DFT results

We ran r2SCAN on Na₇CdBC₅₇ (P1, triclinic) and found that its ρ_calc is 2.21 g/cc, its formation energy with respect to competing phases is 36 meV per atom, its atomization energy per atom is 6.78 eV per atom and its N(E_F) is 0.22 per eV per atom.
We ran r²SCAN+rVV10 on Rb₂ZrF₆ (P3̄m1, trigonal) and found that its ρ_calc is 4.18 g/cc, its formation energy with respect to competing phases is 15 meV per atom and its atomization energy per atom is 5.15 eV per atom.
When Li₂SnSb₂ (I4̄2d, tetragonal) is calculated with r2SCAN, the ρ_calc is 4.31 g/cc, the formation energy with respect to competing phases is 55 meV per atom and the atomization energy per atom is 2.65 eV per atom.
When Li2ZrIn (Fm-3m) is calculated with r2SCAN, the ρ_calc is 5.24 g/cc, the atomization energy per atom is 2.92 eV per atom and the N(E_F) is 0.41 per eV per atom.
When rock-salt NaBr (Fm-3m) is calculated with r²SCAN+rVV10, the ρ_calc is 3.33 g/cc, the formation energy with respect to competing phases is -456 meV per atom and the atomization energy per atom is 3.11 eV per atom. In the lab, it shows a density of 3.202 g/cm³ (cubic, single crystal, 300 K) and a cohesive energy of 138.6 kcal/mol.
We ran r²SCAN+D4 on Cu₃I₄ (P4̄3m, cubic) and found that its ρ_calc is 5.63 g/cc and its N(E_F) is 0.646 per eV per atom.
When NbWO5Cl (Pm) is calculated with r²SCAN+rVV10, the ρ_calc is 5.20 g/cc, the formation energy with respect to competing phases is 67 meV per atom and the atomization energy per atom is 6.18 eV per atom.
When SrOs₂P₂ (I4/mmm, tetragonal) is calculated with r2SCAN, the ρ_calc is 9.41 g/cc, the formation energy with respect to competing phases is -73 meV per atom, the atomization energy per atom is 5.72 eV per atom and the N(E_F) is 0.35 per eV per atom.
When Rb₃H₂(OH) (Pm, monoclinic) is calculated with r²SCAN+rVV10, the ρ_calc is 3.10 g/cc, the formation energy with respect to competing phases is 21 meV per atom and the atomization energy per atom is 2.53 eV per atom.
We ran r2SCAN on CaPdGa (Pnma) and found that its ρ_calc is 5.96 g/cc, its formation energy with respect to competing phases is -3 meV per atom, its atomization energy per atom is 3.78 eV per atom and its N(E_F) is 0.57 per eV per atom.
When TiTa₂ (P3̄m1, trigonal) is calculated with r2SCAN, the ρ_calc is 12.78 g/cc, the atomization energy per atom is 6.81 eV per atom and the N(E_F) is 1.272 per eV per atom.
We ran r²SCAN+D4 on Hg₂SeO₂F₂ (P2/c, monoclinic) and found that its ρ_calc is 7.37 g/cc and its formation energy with respect to competing phases is 22 meV per atom.
We ran r2SCAN on InCN₂ (R3̄m, rhombohedral) and found that its ρ_calc is 4.48 g/cc, its atomization energy per atom is 4.72 eV per atom and its N(E_F) is 0.224 per eV per atom.
When Ti₂O₃(CNO)₂ (C2/m, monoclinic) is calculated with r²SCAN+rVV10, the ρ_calc is 2.61 g/cc, the formation energy with respect to competing phases is 753 meV per atom and the atomization energy per atom is 5.75 eV per atom.
When wolframite InTaO4 (P2/c) is calculated with r2SCAN, the ρ_calc is 8.24 g/cc, the formation energy with respect to competing phases is -58 meV per atom and the atomization energy per atom is 6.25 eV per atom.
When CdSiSe2S (C2/m) is calculated with r2SCAN, the ρ_calc is 4.15 g/cc, the formation energy with respect to competing phases is 18 meV per atom and the atomization energy per atom is 3.43 eV per atom.